{"compound": "La10Si8O3", "space_group": "P6/mmm, No. 191", "system": "DFT-r2SCAN optimised crystal structure", "method": "r2SCAN with spin–orbit coupling", "(ρ₀λ)_a, constant mean free path [×10⁻¹⁶ Ω m²]": 40.0, "product of bulk resistivity and electron mean free path for current along c, with constant mean free path [×10⁻¹⁶ Ω m²]": 32.6, "resistivity scaling figure of merit ρλ (constant-λ approximation, from orientation-averaged σ) [×10⁻¹⁶ Ω m²]": 37.2}